Within r²SCAN ΔSCF on r²SCAN+rVV10 geometries, an O atom (bonded to O, and to As of the surface) of intact adsorbed O3 on clean GaAs(110) surface (coverage 0.74 per nm²) (remark: its lab check passed, but had no case like this; at best metastable, as a reacted form is lower; a bond of the surface opens; less sure, as electrons probably drifted into a level that the hole pulls down) is found to have a core-level O 1s binding energy (from the vacuum level of the adsorbate-free surface, calibrated to one measured line) of 537.08 eV.

Within HSE06 ΔSCF on r²SCAN+rVV10 geometries, a surface O atom (bonded to H and Si, and to In of the adsorbate; donating an H bond to O; 0.2 Å below the adsorbate-free surface's top heavy atom) beside intact adsorbed InCl3 on hydroxylated α-quartz SiO2(0001) (9.7 geminal OH/nm²) (coverage 0.70 per nm²) (remark: its lab check passed, but had no case like this) is found to have a core-level O 1s binding energy (from the vacuum level of the adsorbate-free surface, calibrated to one measured line) of 538.79 eV and a core-level O 1s binding-energy shift (relative to the substrate's own line) of 0.81 eV.

Within PBEsol ΔSCF on r²SCAN+rVV10 geometries, a surface O atom (bonded to H and Ta, and to Al of the adsorbate; 0.7 Å below the adsorbate-free surface's top heavy atom; one of 2 alike) beside the adsorbed product of the step O-H* + O-AlMe(OiPr)* → (O)2Al(OiPr)* + CH4 (earlier: AlMe2(OiPr) monomer binds at O-H and loses Me as CH4) on amorphous Ta2O5 with 4.7 OH per nm² (coverage 0.79 per nm²) (remark: its lab check passed, but had no case like this; one small patch, and a learned potential made the glass; the surface is metastable, as it has a lower form; the product may have lower forms) is found to have a core-level O 1s binding energy (from the vacuum level of the adsorbate-free surface, calibrated to one measured line) of 537.68 eV and a core-level O 1s binding-energy shift (relative to the substrate's own line) of 2.34 eV.

Within PBEsol ΔSCF on r²SCAN+rVV10 geometries, a surface O atom (bonded to 2 Hf, and to C of the adsorbate; 0.2 Å below the adsorbate-free surface's top heavy atom) beside intact adsorbed CO2 on clean (001) face of HfO2 in the monoclinic phase (coverage 0.95 per nm²) (remark: its lab check passed, but had no case like this; the surface is metastable, as it has a lower form) is found to have a core-level O 1s binding energy (from the vacuum level of the adsorbate-free surface, calibrated to one measured line) of 538.11 eV and a core-level O 1s binding-energy shift (relative to the substrate's own line) of 1.92 eV.

Within r²SCAN ΔSCF on r²SCAN+rVV10 geometries, a surface O atom (bonded to 4 La; 1.0 Å below the adsorbate-free surface's top heavy atom) beside reacted acetylacetone (enol) (split into C5H7O2 (on La) and H (on O)) on bare hexagonal La2O3(0001) (coverage 0.83 per nm²) (remark: its lab check passed, but had no case like this; other products may be lower; a little less sure, as it converged slowly) is found to have a core-level O 1s binding energy (from the vacuum level of the adsorbate-free surface, calibrated to one measured line) of 533.00 eV.

A surface O atom (bonded to H and 3 Al; donating an H bond to S; 0.1 Å above the adsorbate-free surface's top heavy atom) beside reacted EtSH (split into C2H5S (on Al) and H (on O)) on clean α-Al2O3(1-102) surface (coverage 0.82 per nm²) was studied in HSE06 ΔSCF on r²SCAN+rVV10 geometries (remark: its lab check passed, but had no case like this; other products may be lower), where its core-level O 1s binding energy (from the vacuum level of the adsorbate-free surface, calibrated to one measured line) equals 537.31 eV and its core-level O 1s binding-energy shift (relative to the substrate's own line) equals 1.41 eV.

An O atom (bonded to C and Al, and to Zr of the surface) of intact adsorbed AlMe2(OiPr) on hydroxylated monoclinic ZrO2(-111) surface (4.5 bridging OH/nm²) (coverage 0.75 per nm²) was studied in HSE06 ΔSCF on r²SCAN+rVV10 geometries (remark: its lab check passed, but had no case like this; a bond of the surface opens), where its core-level O 1s binding energy (from the vacuum level of the adsorbate-free surface, calibrated to one measured line) equals 536.16 eV and its core-level O 1s binding-energy shift (relative to the substrate's own line) equals 1.52 eV.

An O atom (bonded to S, and to 2 Mo of the surface; one of 2 alike) of intact adsorbed SO2 on uncovered (110) face of molybdenum (coverage 0.89 per nm²) was studied in RPBE ΔSCF on r²SCAN+rVV10 geometries (remark: at best metastable, as a reacted form is lower), where its core-level O 1s binding energy (from the Fermi level, calibrated to one measured line) equals 530.99 eV.

Within r²SCAN ΔSCF on r²SCAN+rVV10 geometries, an O atom (in CH3O; bonded to C, and to Ga of the surface; accepting an H bond from O) of the adsorbed product of the step OH* + MeOH → OMe* + H2O on β-phase Ga2O3 (010) facet with a hydroxyl layer of 5.8 terminally bound and 5.8 bridge-bonded OH per nm² (coverage 0.73 per nm²) (remark: its lab check passed, but had no case like this; the product may have lower forms) is found to have a core-level O 1s binding energy (from the vacuum level of the adsorbate-free surface, calibrated to one measured line) of 536.21 eV, a core-level O 1s binding-energy shift (relative to the substrate's own line) of 0.47 eV, an initial-state part of the O 1s shift (relative to the substrate's own line) of -0.26 eV and a final-state (screening) part of the O 1s shift (relative to the substrate's own line) of 0.73 eV.

Within HSE06 ΔSCF on r²SCAN+rVV10 geometries, a surface O atom (bonded to Ge, and to Zr of the adsorbate; level with the adsorbate-free surface's top heavy atom) beside the adsorbed product of the step O-H* + Zr(NMe2)4 → O-Zr(NMe2)3* + HNMe2 on OH/H-terminated Ge(100)-(2×1) (one of each per dimer, all OH on the same side of the dimer row) (coverage 0.78 per nm²) (remark: its lab check passed, but had no case like this; the product may have lower forms) is found to have a core-level O 1s binding energy (from the vacuum level of the adsorbate-free surface, calibrated to one measured line) of 534.74 eV.

A surface O atom (bonded to Ga and In, and to Zr of the adsorbate; 0.5 Å below the adsorbate-free surface's top heavy atom) beside the adsorbed product of the step O-H* + O-Zr(C5H5)(NMe2)2* → (O)2Zr(C5H5)(NMe2)* + HNMe2 (earlier: ZrCp(NMe2)3 binds at O-H and loses NMe2 as HNMe2) on a-InGaZnO4 (6.9 OH/nm²) (coverage 0.86 per nm²) was studied in HSE06 ΔSCF on r²SCAN+rVV10 geometries (remark: its lab check passed, but had no case like this; one small patch, and a learned potential made the glass; the surface is metastable, as it has a lower form; the product may have lower forms), where its core-level O 1s binding energy (from the vacuum level of the adsorbate-free surface, calibrated to one measured line) equals 535.24 eV and its core-level O 1s binding-energy shift (relative to the substrate's own line) equals 0.71 eV.

An added O atom (bonded to 3 Zr at 2.08 to 2.10 Å; 4.3 Å into the monoclinic ZrO2(010) from the electrode's outer plane) at interstitial O (4.3 Å into the monoclinic ZrO2(010) from the electrode's outer plane) in a stack of TiN(001)/monoclinic ZrO2(010)/TiN(001) capacitor with excess oxygen (5.5 atoms/nm²) was studied in PBEsol ΔSCF on r²SCAN geometries (remark: atoms' shifts narrowly missed their lab check; one small model of the interface; includes a wider rearrangement of the stack; the oxide's binding energies are probably too high), where its core-level O 1s binding energy (from the Fermi level, calibrated to one measured line) equals 530.54 eV.

Within r²SCAN ΔSCF on r²SCAN+rVV10 geometries, a surface O atom (bonded to 4 Mg, and to Sn of the adsorbate; 0.4 Å above the adsorbate-free surface's top heavy atom) beside intact adsorbed Sn(NMe2)4 on clean MgO(100) surface (coverage 0.71 per nm²) (remark: its lab check passed, but had no case like this) is found to have a core-level O 1s binding energy (from the vacuum level of the adsorbate-free surface, calibrated to one measured line) of 534.11 eV, a core-level O 1s binding-energy shift (relative to the substrate's own line) of 0.24 eV, an initial-state part of the O 1s shift (relative to the substrate's own line) of 0.91 eV and a final-state (screening) part of the O 1s shift (relative to the substrate's own line) of -0.67 eV.

A surface O atom (bonded to Zn, and to Cl of the adsorbate; accepting an H bond from O; 0.7 Å above the adsorbate-free surface's top heavy atom) beside reacted Cl2 (split into Cl (on Zn) and Cl (on O and Zn)) on hydroxylated wurtzite ZnO(0001), with 5.6 bridging OH per nm² (coverage 0.92 per nm²) was studied in PBEsol ΔSCF on r²SCAN+rVV10 geometries (remark: its lab check passed, but had no case like this; the slab has an unscreened polarization field; the slab's own field lowers the top's lines by roughly 0.2 eV against the substrate's; other products may be lower; less sure, as electrons probably drifted into a level that the hole pulls down), where its core-level O 1s binding energy (from the vacuum level of the adsorbate-free surface, calibrated to one measured line) equals 534.63 eV and its core-level O 1s binding-energy shift (relative to the substrate's own line) equals 1.11 eV.

Within r²SCAN ΔSCF on r²SCAN+rVV10 geometries, an O atom (in CH3O; bonded to C, and to Ti of the surface) of the adsorbed product of the step MeOH → OMe* + H* (MeOH dissociates at a bond to H) on bare TiN(100) (coverage 0.86 per nm²) (remark: its lab check passed, but had no case like this; the program warned about the relaxation's electronic state; the product may have lower forms) is found to have a core-level O 1s binding energy (from the Fermi level, calibrated to one measured line) of 531.20 eV.

Within LAK ΔSCF on r²SCAN geometries, an O atom (bonded to 2 Hf at 1.97 to 2.04 Å and 1 La at 2.41 Å; bonded to the added La; 2.7 Å into the monoclinic HfO2(001) from the electrode's outer plane) at La on Ti's site (0.5 Å outside the electrode's outer plane) in a stack of Ti3AlC(001)/m-HfO2(001)/Ti3AlC(001) stack (remark: atoms' shifts narrowly missed their lab check; one small model of the interface; atoms move off their sites; the stack's own moments are left out; the oxide's binding energies are probably too high) is found to have a core-level O 1s binding energy (from the Fermi level, calibrated to one measured line) of 530.71 eV.

Within PBEsol ΔSCF on r²SCAN+rVV10 geometries, an O atom (bonded to W, and to Si of the surface) of intact adsorbed WOCl4 on adsorbate-free CoSi2(111) cut to expose an intact Si-Co-Si sandwich layer (coverage 0.91 per nm²) (remark: its lab check passed, but had no case like this; partly dissociated, with a bond stretched by over 18%; at best metastable, as a reacted form is lower) is found to have a core-level O 1s binding energy (from the Fermi level, calibrated to one measured line) of 531.00 eV.

An O atom (bonded to Mo) of intact adsorbed MoOCl4 on uncovered (111) face of rhodium (coverage 1.01 per nm²) was studied in r²SCAN ΔSCF on r²SCAN+rVV10 geometries (remark: its lab check passed, but had no case like this; at best metastable, as a reacted form is lower; a charge-transfer final state, so the main line may lie higher), where its core-level O 1s binding energy (from the Fermi level, calibrated to one measured line) equals 529.99 eV.

An O atom (in C2H3O2; bonded to C, and to Ti of the surface; one of 2 alike) of reacted acetic acid (split into C2H3O2 (on Ti) and H (on O)) on bare rutile TiO2(110) (coverage 0.87 per nm²) was studied in HSE06 ΔSCF on r²SCAN+rVV10 geometries (remark: other products may be lower), where its core-level O 1s binding energy (from the vacuum level of the adsorbate-free surface, calibrated to one measured line) equals 537.93 eV and its core-level O 1s binding-energy shift (relative to the substrate's own line) equals 1.78 eV.

Within LAK ΔSCF on r²SCAN geometries, an O atom (bonded to 1 Si at 1.66 Å and 1 Ta at 1.92 Å with an angle of 141°; 2.7 Å from the defect's centre; 2.2 Å into the amorphous SiO2 from the electrode's outer plane) at interstitial N (2.0 Å into the amorphous SiO2 from the electrode's outer plane) in a stack of TaN(001)/a-SiO2/TaN(001) stack with 4.0 extra O atoms per nm² (remark: atoms' shifts narrowly missed their lab check; one small model of the interface; atoms move off their sites; the oxide's binding energies are probably too high) is found to have a core-level O 1s binding energy (from the Fermi level, calibrated to one measured line) of 530.66 eV.

An added O atom (bonded to 5 Ti at 2.09 to 2.23 Å; 2.4 Å into the electrode from the electrode's outer plane) at interstitial O (2.4 Å into the electrode from the electrode's outer plane) in a stack of TiN(001)/monoclinic HfO2(010)/TiN(001) capacitor with excess oxygen (7.5 atoms/nm²) was studied in LAK ΔSCF on r²SCAN geometries (remark: atoms' shifts narrowly missed their lab check; one small model of the interface; includes a wider rearrangement of the stack), where its core-level O 1s binding energy (from the Fermi level, calibrated to one measured line) equals 530.88 eV.

An O atom (bonded to H and C; donating an H bond to N) of intact adsorbed acetylacetone (enol) on bare GaN(10-10) (coverage 1.01 per nm²) was studied in PBEsol ΔSCF on r²SCAN+rVV10 geometries (remark: its lab check passed, but had no case like this; at best metastable, as a reacted form is lower), where its core-level O 1s binding energy (from the vacuum level of the adsorbate-free surface, calibrated to one measured line) equals 536.61 eV.

A surface O atom (bonded to Ru, and to Si of the adsorbate; 0.9 Å above the adsorbate-free surface's top heavy atom) beside the adsorbed product of the step Si2Cl6 → SiCl3* + SiCl3* (SiCl3 = trichlorosilyl) on (2×2)-O/Ru(0001) (0.25 ML, hcp hollow) (coverage 0.99 per nm²) was studied in PBEsol ΔSCF on r²SCAN+rVV10 geometries (remark: its lab check passed, but had no case like this; the product may have lower forms), where its core-level O 1s binding energy (from the Fermi level, calibrated to one measured line) equals 530.34 eV.

Within r²SCAN ΔSCF on r²SCAN+rVV10 geometries, an O atom (in a molecule with no bond to the surface; bonded to C; accepting an H bond from O) of intact adsorbed CF3COOH on OH/H-terminated Si(100)-(2×1) (one of each per dimer, all OH on the same side of the dimer row) (coverage 0.85 per nm²) (remark: the surface is metastable, as it has a lower form; at best metastable, as a reacted form is lower; less sure, as electrons probably drifted into a level that the hole pulls down) is found to have a core-level O 1s binding energy (from the vacuum level of the adsorbate-free surface, calibrated to one measured line) of 537.41 eV.

Within PBEsol ΔSCF on r²SCAN+rVV10 geometries, an O atom (bonded to C and Si, and to Si of the surface; O-C 1.49 Å, O-Si 1.85 Å, O-surface Si 1.75 Å) of intact adsorbed Si(OEt)4 on adsorbate-free β-Si3N4(0001) (coverage 0.67 per nm²) (remark: its lab check passed, but had no case like this; the surface is metastable, as it has a lower form; partly dissociated, with a bond stretched by over 18%) is found to have a core-level O 1s binding energy (from the vacuum level of the adsorbate-free surface, calibrated to one measured line) of 539.21 eV.

An O atom (bonded to 3 Hf at 2.02 to 2.22 Å; 2.6 Å from the defect's centre; 3.7 Å into the monoclinic HfO2(010) from the electrode's outer plane) at interstitial O (1.9 Å into the monoclinic HfO2(010) from the electrode's outer plane) in a stack of m-HfO2(010) between Pt(111) electrodes was studied in PBEsol ΔSCF on r²SCAN geometries (remark: atoms' shifts narrowly missed their lab check; one small model of the interface; the oxide's binding energies are probably too high), where its core-level O 1s binding energy (from the Fermi level, calibrated to one measured line) equals 529.83 eV.

Within RPBE ΔSCF on r²SCAN+rVV10 geometries, an O atom (in ClMoO2; bonded to Mo, and to Ta of the surface; one of 2 alike) of the adsorbed product of the step MoO2Cl2 → MoO2Cl* + Cl* on TaN(100) (cubic, clean, distorted) (coverage 0.65 per nm²) (remark: its lab check passed, but had no case like this; the thin slab distorts; the surface is metastable, as it has a lower form; the program warned about the relaxation's electronic state; the slab is probably too thin, so it may be 0.4 eV off; the product may have lower forms) is found to have a core-level O 1s binding energy (from the Fermi level, calibrated to one measured line) of 530.05 eV.

A surface O atom (bonded to H and In, and to Ga of the adsorbate; 0.8 Å above the adsorbate-free surface's top heavy atom) beside the adsorbed product of the step O-GaEt2* + H2O → O-GaEt(OH)* + C2H6 (earlier: GaEt3 binds at O-H and loses Et as C2H6) on hydroxylated bixbyite In2O3(111) surface with 3.4 bridging OH groups per nm² (coverage 0.56 per nm²) was studied in r²SCAN ΔSCF on r²SCAN+rVV10 geometries (remark: its lab check passed, but had no case like this; the product may have lower forms), where its core-level O 1s binding energy (from the vacuum level of the adsorbate-free surface, calibrated to one measured line) equals 536.03 eV, its core-level O 1s binding-energy shift (relative to the substrate's own line) equals 2.16 eV, its initial-state part of the O 1s shift (relative to the substrate's own line) equals 0.79 eV and its final-state (screening) part of the O 1s shift (relative to the substrate's own line) equals 1.37 eV.

An O atom (bonded to C, and to Ga of the surface) of intact adsorbed HCOOH on clean In0.5Ga0.5As(110) surface (coverage 0.69 per nm²) was studied in r²SCAN ΔSCF on r²SCAN+rVV10 geometries (remark: its lab check passed, but had no case like this; the alloy is an ordered stand-in; less sure, as electrons probably drifted into a level that the hole pulls down), where its core-level O 1s binding energy (from the vacuum level of the adsorbate-free surface, calibrated to one measured line) equals 537.81 eV.

Within HSE06 ΔSCF on r²SCAN+rVV10 geometries, an O atom (in CO2; bonded to C; accepting an H bond from N) of reacted CO2 (turned into CH2NO2 (with NH2 from the slab, on Al)) on AlN(0001) surface with 3/4 of the topmost Al atoms terminated by NH2 and the remaining 1/4 by NH3 (coverage 1.00 per nm²) (remark: its lab check passed, but had no case like this; the slab has an unscreened polarization field; the slab's own field lowers the top's lines by roughly 0.55 eV against the substrate's; other products may be lower) is found to have a core-level O 1s binding energy (from the vacuum level of the adsorbate-free surface, calibrated to one measured line) of 535.42 eV.